Calculated properties

- gas-phase dissociative ionization e⁻ + MgH(tBu) → Mg(tBu)⁺ + H + 2 e⁻: PBE0-D3(BJ)//ωB97X-D3(BJ) (remark: not checked against measurements) thermochemical threshold energy at 0 K 8.92 eV
- neutral Tc atom interacting with a neutral Hg atom in vacuum, energetically lowest electronic state obtained: scalar-relativistic r2SCAN energy of the next electron configuration found above the lowest (2.6 Å apart) 0.17 eV